According to r2SCAN+rVV10, one N2 molecule in fluorosilicate glass (SiOF) with 7% F (modelled as Si36F8O68) (at one cell's lowest site, centred 2.98 Å from the nearest atom of the undisturbed glass, closest contact N to F 3.07 Å, at rest) (remark: the glass is a bond-switching model) has a highest harmonic eigenfrequency of the guest with the glass immobilised of 2500 cm^-1, a 2nd highest harmonic vibrational wavenumber of the guest in the rigid glass of 110 cm^-1, a 3rd highest harmonic frequency of the guest (host atoms fixed) of 100 cm^-1, a rigid-host harmonic frequency ω of guest mode 4 (in descending order of frequency) of 80 cm^-1 and a rigid-host harmonic frequency ω of guest mode 5 (in descending order of frequency) of 70 cm^-1.
At the r2SCAN+rVV10 level, one H2 molecule in a-SiN:H ([H] = 20 at.%, cell composition Si44N62H26) (static geometry at the minimum-energy site of one simulation cell, centre 2.02 Å from the closest atom of the guest-free glass, closest contact H···H = 2.01 Å) (remark: the glass is a bond-switching model) shows a highest harmonic eigenfrequency of the guest with the glass immobilised of 4280 cm^-1, a 2nd highest harmonic vibrational wavenumber of the guest in the rigid glass of 550 cm^-1, a 3rd highest harmonic frequency of the guest (host atoms fixed) of 480 cm^-1, a rigid-host harmonic frequency ω of guest mode 4 (in descending order of frequency) of 450 cm^-1, a rigid-host harmonic frequency ω of guest mode 5 (in descending order of frequency) of 310 cm^-1 and a rigid-host harmonic frequency ω of guest mode 6 (in descending order of frequency) of 200 cm^-1.